Task: estimate the r²SCAN+U result for a (22-1)-oriented surface of MoGaO3 (space group C2/c).
Answer: IP 5.2 eV

Q: What does HSE06 hybrid DFT give for LiSbTeO6 (space group P-31c)?
A: The calculated band gap is 4.3 eV.

Task: estimate the r²SCAN+U result for LiYF4 (space group I41/a) (no spin).
Answer: heat of formation -4.1 eV atom⁻¹

Task: estimate the r²SCAN0 result for La2Si3O9 (space group P-1).
Answer: magnetic moment per atom 0.0 μB per atom